formula  functional  remark  distance to the nearest W atom (at the easiest hop's saddle) [Å]  height above the clean surface's outermost atom (at the easiest hop's saddle) [Å]  Bader charge (at the easiest hop's saddle) [e]  magnitude of its Hirshfeld spin moment (at the easiest hop's saddle) [μB]
a single Cu adatom on W(110) with Mn in a quarter of its top layer  GGA-PBEsol  the added element's arrangement is assumed  2.46  2.04  -0.19  0.00